Computed values

## tetragonal Pt2CoSc3 in No. 123
DFT-PBEsol results
density of electronic states g(E) within roughly 0.2 eV on either side of the Fermi level: 0.592 states/eV per atom
spin polarization near EF: -3.64 %
maximum atom-resolved spin moment: 0.594 μB

## monoclinic W2GeSn3 in No. 8, +2.25% shear strain between [010] and [001]
DFT-PBEsol results
density of electronic states g(E) within roughly 0.2 eV on either side of the Fermi level: 0.309 states/eV per atom
strain energy: 3.966 meV per atom
shearing stress: 3.125 GPa

## rhombohedral CrV4 in No. 166, -2% uniaxial strain along [0001]
DFT (LDA) results
density of electronic states g(E) within roughly 0.2 eV on either side of the Fermi level: 1.460 states/eV per atom

## tetragonal FeSrBa2S6 in No. 87
DFT-PBEsol results
density of electronic states g(E) within roughly 0.2 eV on either side of the Fermi level: 0.822 states/eV per atom
spin polarization near EF: -56.40 %
maximum atom-resolved spin moment: 2.064 μB

## monoclinic Au6PdTi in No. 12, -2% uniaxial strain along [100]
DFT-r2SCAN results
density of electronic states g(E) within roughly 0.2 eV on either side of the Fermi level: 0.543 states/eV per atom
strain energy: 1.815 meV per atom
σ (uniaxial, tension positive): -1.657 GPa

## Ru2Sb3 in R-3c
HSE12 results
density of electronic states g(E) within roughly 0.2 eV on either side of the Fermi level: 0.442 states/eV per atom

## orthorhombic FeCo5 in No. 65, on the lattice of Cu5Fe
DFT-PBEsol results
density of electronic states g(E) within roughly 0.2 eV on either side of the Fermi level: 1.018 states/eV per atom
spin polarization near EF: -70.09 %
maximum atom-resolved spin moment: 2.715 μB

## inverse Heusler CoMn2Ge, -1.5% biaxial strain in the (001) plane
WC results
density of electronic states g(E) within roughly 0.2 eV on either side of the Fermi level: 0.793 states/eV per atom
average vF: 1.246 10⁵ m/s
spin polarization near EF: 96.78 %
maximum atom-resolved spin moment: 2.524 μB